{"compound": "27R-SiC", "system": "+2.4% biaxial strain in (0001), no Poisson relaxation", "method": "GGA-PBEsol", "orientationally averaged effective hole mass (harmonic average) [m_e]": 0.506, "strain energy Es [meV per atom]": 21.32, "mean in-plane stress (negative in compression) [GPa]": 13.13, "lab value": "SiC (6H, P63mc): hole mass = 1 m_e (p-type, Hall measurements)"}
{"compound": "Ga₃PAs₂", "space_group": "P3m1, #156", "system": "-2% [11̄00] uniaxial strain", "method": "GGA-PBEsol", "orientationally averaged effective hole mass (harmonic average) [m_e]": 0.142, "strain energy Es [meV per atom]": 3.500, "uniaxial stress (+ tensile, − compressive) [GPa]": -2.472}
{"compound": "tetragonal NbKO₃", "system": "+0.75% biaxial strain parallel to (001)", "method": "GW (G₀W₀@PBE)", "computed Eg^dir [eV]": 3.437}
{"compound": "Co₃Nb₃Ge₂Si", "space_group": "P6̄, #174", "method": "MACE-MPA-0 (machine-learned potential)", "remark": "without LO-TO splitting", "maximum zone-center phonon frequency (no LO-TO splitting) [cm-1]": 391}
{"compound": "Ga₂TeSe", "space_group": "P3̄m1, #164", "system": "+1.2% biaxial strain parallel to (0001)", "method": "PET-OMAD-S+D3(BJ) (machine-learned potential)", "remark": "without LO-TO splitting", "maximum zone-center phonon frequency (no LO-TO splitting) [cm-1]": 291}
{"compound": "SnSiGe2", "space_group": "P-4m2", "system": "-3% uniaxial strain along [100]", "method": "GGA-PBE", "strain energy Es [meV per atom]": 7.073, "uniaxial stress (+ tensile, − compressive) [GPa]": -2.989}
{"compound": "TiKH₃", "space_group": "Pm3̄m, #221", "method": "PET-OMat-S (machine-learned potential)", "remark": "not the ground state", "polycrystalline shear modulus in the Voigt-Reuss-Hill approximation [GPa]": 27.46, "Hill-averaged Young's modulus [GPa]": 67.66, "ω_max(Γ) of the simulation cell [cm-1]": 1326, "Poisson's ratio (Hill)": 0.232, "longitudinal sound speed in the polycrystalline material [km s⁻¹]": 5.823, "S-wave velocity of the polycrystalline material [km s⁻¹]": 3.441}
{"compound": "orthorhombic PtSi", "method": "GGA-PBE", "bulk modulus B0 [GPa]": 173}
{"compound": "SbBP₂", "space_group": "P3̄m1, #164", "method": "rev-vdW-DF2", "wavenumber of the lowest-lying optical phonon at the Brillouin zone centre (negative if imaginary) [cm-1]": -41.03}
{"compound": "PtSn₂S₃Se₃", "space_group": "Cm, #8", "system": "+2.4% biaxial strain in (001), no Poisson relaxation", "method": "rVV10", "strain energy Es [meV per atom]": 12.68, "mean in-plane stress (negative in compression) [GPa]": 3.396}
{"compound": "CdZnF4", "space_group": "Cmmm", "method": "PBEsol+D3", "volume [A^3/atom]": 13.2}
{"compound": "InF₃", "space_group": "Pm3̄m, #221", "system": "with the lattice vectors of ScF₃", "method": "PBE0", "computed band gap [eV]": 7.17, "lab value": "unstrained InF3 (R-3c): band gap = 8.2 eV"}
{"compound": "NiCo₂Fe₃", "space_group": "P3̄m1, #164", "system": "+2.25% biaxial strain parallel to (0001)", "method": "GGA-PBEsol", "total magnetic moment per atom [μ_B/atom]": 2.05}
{"compound": "SnZrSrBaO₆", "space_group": "F4̄3m, #216", "method": "GGA-PBE", "density [g/cc]": 6.104, "nearest-neighbor distance averaged over all atoms [Å]": 2.251, "lattice parameter a [Å]": 8.328, "mean distance d_avg of the 12 nearest atoms from the Sr site [Å]": 2.945}
{"compound": "SnTe", "system": "isolated sheet", "method": "MACE-MPA-0 (machine-learned potential)", "remark": "doubtful: it relaxed to a cell whose proportions differ from the given one's by over 8%; without LO-TO splitting", "maximum zone-center phonon frequency (no LO-TO splitting) [cm-1]": 153}
{"compound": "K2TaVO6", "space_group": "Amm2", "method": "GGA-PBEsol", "average electron effective mass [m_e]": 0.75}